Simulation summary

Formula; Case; Functional; Remark; ΔE_mix vs. isostructural 2D MgSnBr6 and 2D MgSnI6 [meV atom⁻¹]
MgSnIBr5; 2D sheet; PET-OMat-S (machine-learned potential); doubtful: the cell and its end members may not have kept one structure; 2.396